crystal, space group, case, functional, remark, result, measured
amorphous SiO2 surface bearing 4.1 OH groups per nm², -, "reaction Mo(MeCp)(CO)2(NO) → Mo(MeCp)(CO)(NO)* + CO (Mo(MeCp)(CO)2(NO) = dicarbonyl(methylcyclopentadienyl)(nitrosyl)molybdenum), 1.45 nm² cell", r2SCAN+rVV10, this method missed its lab check on barriers; a lower path may exist; one patch of a glass that a learned potential made; the slab has a lower form, ΔE‡ (from the adsorbed state) 1.97 eV; energy of the transition state with respect to the separated reactants 0.80 eV, -
SiClF2 adsorbed on Si-terminated CoSi2(111), -, -, rev-vdW-DF2, this method missed its lab check, "energy of formation from HF(g), SiH4(g), HCl(g) and H2(g) -4.29 eV", -
zirconium trialuminide (Al3Zr), I4/mmm, "atomic site-swapping disorder, D023 structure, long-range order parameter 0.49, where 1 is ordered and 0 random", LDA on PBEsol geometries, "a cell changed shape, which a film might not allow", N(EF) 0.50 states/(eV atom); ΔE per atom with respect to the ideal crystal 0.250 eV/atom, -
chlorine substituting for sulfur in a free-standing black-phosphorus-like puckered SnS monolayer, -, -, HSE06, -, "lowest-energy charge state for a mid-gap Fermi level 1 e; maximum stable defect charge q_max 1 e; stable charge state, min. -1 e", -
TiN(100)-supported Rh_4 cluster (bare support), -, "lowest form found, unreacted with the surface", PBEsol, the same calculation in r2SCAN+rVV10 missed its lab check, "binding energy per atom relative to isolated adatoms (positive = bound) 0.64 eV; binding energy of one atom to the rest of the adsorbed cluster, relative to an isolated adatom (positive if bound) 0.94 eV; E/atom above the bulk metal 1.51 eV; cohesive energy per atom of the adsorbed cluster, including its bonding to the surface, vs. free atoms (positive = bound) 5.17 eV; reaction energy for dissociation into adsorbed fragments of 2 and 2 atoms 1.09 eV", -
"unsaturated bond on a Si atom bonded to three other Si atoms, close to the interface of HfSiO4 on Si(001)", -, "0.6 Å into the Si from interface 1, the upper (001) face of Si against HfSiO4, total charge 0, reaction: Si• + HF → Si-F + H", LC-ωPBE, "one path at one site in one model; the released atom ends up bonded, not free; more than one step, with one saddle converged; not checked against measurements", forward activation energy 1.23 eV; reverse activation energy 0.54 eV, -
amorphous indium zinc oxide with an atomic In:Zn ratio of 1:3, -, "O atom (bonded to 4 Zn; 3.62 Å from the defect) at interstitial H (charge +1; as a hydroxyl; nearest metals Zn at 2.5 Å, Zn at 2.5 Å, Zn at 2.6 Å, Zn at 2.6 Å and Zn at 2.6 Å)", r2SCAN, "not checked against measurements; a learned potential made the glass; includes a lasting rearrangement of the glass; without the cell's charged background, about 0.2 eV higher per unit of positive charge; with the core hole its sign may differ", initial-state ΔBE(O 1s) vs. the O mean in the defect-free film -0.20 eV; initial-state O 1s core-level binding energy shift relative to the same atom in the defect-free structure 0.08 eV, -
"4H-SiC(0001), with one H on each top Si atom, after adsorbing 1.0 O per nm²", -, "removal of one surface atom as SiO(g), 0.98 nm² cell", HSE06//r2SCAN+rVV10, not checked against measurements; an upper bound; on the hexagonally stacked one of this polytype's two terraces, "minimum removal energy over the sites sampled, any ligands coming from the surface 6.81 eV", -
gas-phase dissociative ionization e⁻ + C2F5CH=CH2 → CF3CF2CHCH⁺ (rearranged) + H + 2 e⁻, -, "parent molecule: 3,3,4,4,4-pentafluoro-1-butene", PBE0-D3(BJ)//ωB97X-D3(BJ), -, thermochemical threshold at 0 K 13.04 eV, -
"bilayer WS2 (0° twist, halfway between AbA BcB and AbA CaC)", -, "sites lettered from the bottom, anions in capitals, in an applied vertical field D/ε0, positive upward, atoms held fixed", LDA, not checked against measurements, energy relative to AbA BcB stacking at -2 V/nm 18.30 meV per unit cell; energy relative to AbA BcB stacking at -1 V/nm 17.95 meV per unit cell; energy relative to AbA BcB stacking at -0.4 V/nm 17.72 meV per unit cell; energy relative to AbA BcB stacking at 0 V/nm 17.58 meV per unit cell; energy relative to AbA BcB stacking at 0.4 V/nm 17.42 meV per unit cell; energy relative to AbA BcB stacking at 1 V/nm 17.19 meV per unit cell, -
"AlN(10-10), with one NH2 on each top Al and one H on each top N", -, "band of the symmetric N-H stretch of weakly hydrogen-bonded NH2 bonded to Al and Hf (one mode per cell) at the reacting site after the step N-H* + Hf(NMe2)4 → N-Hf(NMe2)3* + HNMe2, 0.9 nm² cell", PBEsol, "not checked against measurements; the product may have lower forms; rough, from few k-points", "integrated IR absorption intensity per cell, summed over both in-plane polarisations 190 km/mol", -
"Ca-doped t-ZrO2 (P42/nmc) with 3.12% cation substitution, 1.56% charge-compensating and 1.56% uncompensated O vacancies per O site", -, "stress-free, one quasi-random Zr31CaO62 cell", PBEsol, not checked against measurements, one third of the trace of the optical dielectric tensor 5.81, -
the gas-phase dissociative ionization e⁻ + CHFBr2 → CHFBr⁺ + Br + 2 e⁻, -, -, ωB97M-V//ωB97X-D3(BJ), -, thermochemical threshold at 0 K 10.96 eV, -
amorphous In-Ga-Zn oxide (In:Ga:Zn = 2:1:1), -, "In atom (bonded to 5 O; 2.79 Å from the defect) at interstitial H (charge -1; as a hydroxyl; nearest metals Zn at 2.5 Å, Zn at 2.6 Å, In at 2.6 Å, In at 2.8 Å and Ga at 2.8 Å)", LAK on r2SCAN geometries, "such values missed their lab check, which had only other elements; a learned potential made the glass; metals trap two of the electrons, and in HSE06 such forms are almost never as stable as charge +1; includes a lasting rearrangement of the glass", nuclear quadrupole interaction constant C_Q(¹¹⁵In) 250 MHz, -
amorphous In-Ga-Zn oxide (In:Ga:Zn = 3:1:1), -, "O atom (bonded to 3 In and 1 Ga; 2.88 Å from the defect) at interstitial H (charge -1; as H on metal; nearest metals In at 1.8 Å, Ga at 1.8 Å, In at 3.1 Å, Ga at 3.1 Å and In at 3.4 Å)", LAK on r2SCAN geometries, such values missed their lab check; a learned potential made the glass; usually not the lowest form at this charge, NQCC C_Q for ¹⁷O -1.97 MHz, -
CsCl-type LaAg, Pm-3m, -, r2SCAN, the lattice has imaginary phonons at 295 K in one or more functionals, length of lattice vector a 3.817 Å, "a = 3.814 Å (CsCl type, polycrystal, 298 K, X-ray diffraction)"